Simulation summary

Crystal & Case & Method & Work function [eV] \\
\hline
cubic Laves phase ScIr$_{2}$ & (110) facet, top layer Ir, then ScIr & DFT (r2SCAN) & 4.81 \\